Calculated properties

monoclinic Ga2AlP2Sb [Cm, no. 8] | LDA (remark: doubtful: it includes the strain energy of another functional's geometry) | ΔH_f: -0.32 eV/atom
monoclinic ZnCu3Sn3SiP8 [C2, no. 5] | WC (remark: doubtful: it includes the strain energy of another functional's geometry) | ΔH_f: -0.03 eV/atom